B<sub>3</sub>As<sub>2</sub>Sb (I-4m2, no. 119), (001)-plane biaxial strain: +2%, cell clamped out of plane by WC -> strain energy 10.64 meV per atom, mean in-plane normal stress in the tension-positive convention 5.655 GPa
AlBAs<sub>2</sub> (P-4m2, no. 115), (100)-plane biaxial strain: -2% by HSE06 hybrid DFT -> calculated direct gap E<sub>g</sub>,dir 0.965 eV